DFT results

DFT (LDA) run on triclinic IrLi2Br2Cl4 in P-1, No. 2 finished: density of states within about 0.4 eV of the Fermi energy = 0.635 states/eV per atom
r²SCAN+SOC run on Pt2CuGa in I4/mmm, neutral Pt vacancy, 32-atom cell finished: density of states within about 0.4 eV of the Fermi energy = 0.272 states/eV per atom
DFT-PBEsol run on tetragonal BiIn2Ca in P4/mmm, No. 123 finished: density of states within about 0.4 eV of the Fermi energy = 0.452 states/eV per atom
DFT-PBEsol run on monoclinic NbTiN2 in P2/m, No. 10 finished: density of states within about 0.4 eV of the Fermi energy = 0.430 states/eV per atom
DFT-PBEsol run on orthorhombic Ir2Ru in Immm, No. 71 finished: density of states within about 0.4 eV of the Fermi energy = 0.889 states/eV per atom
DFT-PBEsol run on cubic Pb4Al4PdNi3 in P-43m, No. 215 finished: density of states within about 0.4 eV of the Fermi energy = 0.348 states/eV per atom
DFT-r2SCAN run on orthorhombic CrTa5 in Cmmm, No. 65, neutral V_Cr, 24-atom supercell finished: density of states within about 0.4 eV of the Fermi energy = 1.099 states/eV per atom
WC run on orthorhombic In3Au4Sb in Pmm2, No. 25, Ag_Au (next to 2 Au, 3 In and 4 Sb), 1 in every 16 substituted finished: density of states within about 0.4 eV of the Fermi energy = 0.347 states/eV per atom
DFT-HSE06 run on Sr3Pd7Ag2 in C2/m finished: density of states within about 0.4 eV of the Fermi energy = 0.231 states/eV per atom
DFT-HSE06 run on Y2Au3Al4Sn in P-4m2, neutral Al vacancy (site 1 of 3), 40-atom cell finished: density of states within about 0.4 eV of the Fermi energy = 0.314 states/eV per atom
DFT-r2SCAN run on trigonal NiCo8MoTa2 in P3m1, No. 156, neutral Ni_Co (next to 7 Co, 1 Mo, 1 Ni and 3 Ta), 36-atom supercell finished: density of states within about 0.4 eV of the Fermi energy = 1.123 states/eV per atom, spin polarization near the Fermi level = -22.59 %, cell spin magnetic moment = 29.39 μB, largest single-site spin moment (m_max) = 1.585 μB
DFT-PBEsol run on tetragonal SnInHf4 in P4/mcc, No. 124 finished: density of states within about 0.4 eV of the Fermi energy = 0.784 states/eV per atom
rev-vdW-DF2 run on tetragonal Rh3MnLa2Sb4 in P-4m2, No. 115 finished: density of states within about 0.4 eV of the Fermi energy = 0.598 states/eV per atom, spin polarization near the Fermi level = -5.22 %, largest single-site spin moment (m_max) = 3.256 μB
AM05 run on triclinic Sn3IrCa3 in P-1, No. 2, neutral N_i, 28-atom supercell finished: density of states within about 0.4 eV of the Fermi energy = 0.457 states/eV per atom
DFT-r2SCAN run on rhombohedral ordered Ga0.4Al0.6 in R-3m, No. 166, Pb_Al (next to 6 Al and 6 Ga), 1 in every 21 substituted finished: density of states within about 0.4 eV of the Fermi energy = 0.353 states/eV per atom
r²SCAN+rVV10 run on orthorhombic Ni4PtMn3 in Cmmm, No. 65, Ag_Pt, 1 in every 4 substituted finished: density of states within about 0.4 eV of the Fermi energy = 0.628 states/eV per atom, spin polarization near the Fermi level = -34.42 %, cell spin magnetic moment = 56.64 μB, largest single-site spin moment (m_max) = 3.830 μB
DFT (LDA) run on cubic Sn4Pt3U3 in I-43d, No. 220, Cd_Sn, 1 in every 16 substituted (remark: not the ground state) finished: density of states within about 0.4 eV of the Fermi energy = 2.212 states/eV per atom, spin polarization near the Fermi level = 48.96 %, cell spin magnetic moment = 13.44 μB, largest single-site spin moment (m_max) = 1.298 μB
DFT-PBEsol run on C49 TiSi2 in Cmcm, Ga substituting for Si (12-fold site), 1 in 36 finished: density of states within about 0.4 eV of the Fermi energy = 0.275 states/eV per atom
r²SCAN+SOC run on tetragonal Mo5W2 in I4/mmm, No. 139, neutral V_W, 35-atom supercell finished: density of states within about 0.4 eV of the Fermi energy = 0.544 states/eV per atom
DFT-PBEsol run on cubic Mn5CuS8 in F-43m, No. 216 finished: density of states within about 0.4 eV of the Fermi energy = 0.669 states/eV per atom, spin polarization near the Fermi level = -31.68 %, largest single-site spin moment (m_max) = 3.310 μB
DFT-HSE06 run on W2N3, C substituting for N (3-fold site) in a sheet, 1 in 21 (remark: doubtful: the cell isn't fully relaxed) finished: density of states within about 0.4 eV of the Fermi energy = 0.260 states/eV per atom
v2-sregTM run on Ta2Au in I4/mcm finished: density of states within about 0.4 eV of the Fermi energy = 0.808 states/eV per atom
TASK run on tetragonal MnCaSb2 in P4/nmm, No. 129, neutral Mn_Sb (4-fold site), 32-atom supercell (remark: not the ground state; doubtful) finished: density of states within about 0.4 eV of the Fermi energy = 0.258 states/eV per atom, cell spin magnetic moment = 40.42 μB
TM run on Mg4In3 in P63/m, Si substituting for In, 16.7% Si finished: density of states within about 0.4 eV of the Fermi energy = 0.425 states/eV per atom
HSE12 run on rhombohedral ScYSb2 in R-3m, No. 166, Sn_Sb, 1 in every 14 substituted finished: density of states within about 0.4 eV of the Fermi energy = 0.134 states/eV per atom
BEEF-vdW run on tetragonal RhIr2Cr in P4/mmm, No. 123, neutral Ir_Cr, 32-atom supercell finished: density of states within about 0.4 eV of the Fermi energy = 0.917 states/eV per atom, spin polarization near the Fermi level = 25.30 %, cell spin magnetic moment = 9.502 μB, largest single-site spin moment (m_max) = 1.964 μB
DFT-PBEsol run on tetragonal ScMg4Ca3 in P4/mmm, No. 123 finished: density of states within about 0.4 eV of the Fermi energy = 0.922 states/eV per atom
HSE12s run on tetragonal Ti2CoSi2 in P4/mbm, No. 127 finished: density of states within about 0.4 eV of the Fermi energy = 0.319 states/eV per atom
DFT-HSE06 run on tetragonal SnAuNi2 in I4/mmm, No. 139, In_Sn, 1 in every 8 substituted (remark: doubtful) finished: density of states within about 0.4 eV of the Fermi energy = 0.342 states/eV per atom
TM run on Pd8GaGe2 in Immm finished: density of states within about 0.4 eV of the Fermi energy = 0.368 states/eV per atom
optB88-vdW run on orthorhombic Mo8W3Nb in Cmmm, No. 65 finished: density of states within about 0.4 eV of the Fermi energy = 0.592 states/eV per atom
rev-vdW-DF2 run on orthorhombic In5Sc3 in Cmmm, No. 65, neutral V_In (site 1 of 3), 32-atom supercell finished: density of states within about 0.4 eV of the Fermi energy = 0.692 states/eV per atom